Calculated properties

- zinc-blende AlP [F-43m], -1% uniaxial strain along [110]: DFT (PBEsol) minimum optical phonon frequency ω_min at the Γ point (imaginary modes negative) 435.9 cm^-1, lattice thermal conductivity (κ_xx + κ_yy + κ_zz)/3 at 300 K 87.13 W/m·K, direction-averaged lattice contribution to the thermal conductivity at 300 K with every element isotopically pure 87.13 W/m·K; vs measured: unstrained AlP (zincblende, F-43m): thermal conductivity = 0.9 W/(cm K)
- Cd2MnS3 [P63mc], +3% biaxial strain in the (11-20) plane: PET-OMat-S (machine-learned potential) (remark: not the ground state) minimum optical phonon frequency ω_min at the Γ point (imaginary modes negative) 26.14 cm^-1
- Sn4Se3Te [R-3m], +1.5% biaxial strain in the (0001) plane: GAM minimum optical phonon frequency ω_min at the Γ point (imaginary modes negative) -88.44 cm^-1
- Bi4Se2S [R-3m]: DFT-LDA minimum optical phonon frequency ω_min at the Γ point (imaginary modes negative) 29.22 cm^-1
- SrHfO3 [Cmcm], +2% biaxial strain in the (001) plane: r2SCAN meta-GGA minimum optical phonon frequency ω_min at the Γ point (imaginary modes negative) -72.09 cm^-1, mean electronic dielectric constant ε_∞ 4.080, zero-frequency electronic refractive index (directional average) 2.020
- As1 Ga5 N4 [Imm2]: DFT (PBEsol) minimum optical phonon frequency ω_min at the Γ point (imaginary modes negative) 80.32 cm^-1
- chalcopyrite cadmium germanium diphosphide: PBE0 minimum optical phonon frequency ω_min at the Γ point (imaginary modes negative) 67.54 cm^-1
- NbRuPdCu intermetallic [Pmmm]: r2SCAN meta-GGA minimum optical phonon frequency ω_min at the Γ point (imaginary modes negative) 114.2 cm^-1, electron-phonon coupling constant λ 0.235, electronic MFP λ_e (T = 300 K) 17.69 nm
- nickel orthogermanate [Fd-3m], (001) plane strained biaxially by +2%, remaining dimensions unchanged: rigid-ion Morse (force field) minimum optical phonon frequency ω_min at the Γ point (imaginary modes negative) 131.6 cm^-1
- HfTi4Mn intermetallic [C2/m]: MACE-MPA-0 (machine-learned potential) minimum optical phonon frequency ω_min at the Γ point (imaginary modes negative) 100.3 cm^-1
- barium strontium tungsten oxide (Ba2SrWO6) [Fm-3m]: BEEF-vdW minimum optical phonon frequency ω_min at the Γ point (imaginary modes negative) -137.4 cm^-1
- F1 H3 K4 [I4/mmm]: r2SCAN+D3(BJ) minimum optical phonon frequency ω_min at the Γ point (imaginary modes negative) 87.44 cm^-1, mean electronic dielectric constant ε_∞ 2.424, zero-frequency electronic refractive index (directional average) 1.557, optical birefringence (extraordinary minus ordinary) -0.001
- CoAu3 intermetallic [P4/mmm]: EAM (force field) (remark: not the ground state) minimum optical phonon frequency ω_min at the Γ point (imaginary modes negative) 65.23 cm^-1
- stannite Cu2HgSnTe4, (001)-plane biaxial strain: +0.75%: DFT (PBEsol) minimum optical phonon frequency ω_min at the Γ point (imaginary modes negative) 36.30 cm^-1
- barium lanthanum hafnium oxide (BaLa2HfO6) [R3], in the unit cell of SrLa2HfO6: DFT (PBEsol) minimum optical phonon frequency ω_min at the Γ point (imaginary modes negative) 97.77 cm^-1, mean electronic dielectric constant ε_∞ 4.542, zero-frequency electronic refractive index (directional average) 2.131, optical birefringence (extraordinary minus ordinary) -0.063
- epsilon-dititanium nitride, +0.75% [110] uniaxial strain: HSE06 hybrid DFT minimum optical phonon frequency ω_min at the Γ point (imaginary modes negative) 70.79 cm^-1
- Mo1 S2 Se2 Ti1 [P-6m2]: r2SCAN+rVV10 minimum optical phonon frequency ω_min at the Γ point (imaginary modes negative) 28.42 cm^-1
- indium strontium fluoride (In2SrF4) [I4/mmm]: rVV10 minimum optical phonon frequency ω_min at the Γ point (imaginary modes negative) 56.96 cm^-1
- lead(II) metavanadate [C2/m]: r2SCAN meta-GGA minimum optical phonon frequency ω_min at the Γ point (imaginary modes negative) 48.88 cm^-1
- CaAuGaAl2 [I4mm]: PET-OMat-S (machine-learned potential) minimum optical phonon frequency ω_min at the Γ point (imaginary modes negative) 89.56 cm^-1
- Nb3WMo4 intermetallic [P4/mmm]: r2SCAN meta-GGA minimum optical phonon frequency ω_min at the Γ point (imaginary modes negative) 62.83 cm^-1
- Hf1 Se3 Te3 Zr2 [P3m1], P = 3 GPa: rVV10 minimum optical phonon frequency ω_min at the Γ point (imaginary modes negative) 26.92 cm^-1
- lead cadmium selenide (Pb3CdSe4) [R-3m]: DFT (PBEsol) minimum optical phonon frequency ω_min at the Γ point (imaginary modes negative) 41.04 cm^-1, lattice thermal conductivity (κ_xx + κ_yy + κ_zz)/3 at 300 K 1.077 W/m·K, lattice thermal conductivity perpendicular to the c axis at 300 K 1.015 W/m·K, κ_ph ∥ c at 300 K 1.199 W/m·K, direction-averaged lattice contribution to the thermal conductivity at 300 K with every element isotopically pure 1.079 W/m·K
- open-framework elemental silicon (Si24): DFT (PBEsol) minimum optical phonon frequency ω_min at the Γ point (imaginary modes negative) 54.77 cm^-1, lattice thermal conductivity (κ_xx + κ_yy + κ_zz)/3 at 300 K 48.82 W/m·K, direction-averaged lattice contribution to the thermal conductivity at 300 K with every element isotopically pure 50.31 W/m·K; vs measured: Si (diamond, Fd-3m): thermal conductivity = 1.5 W/(cm K)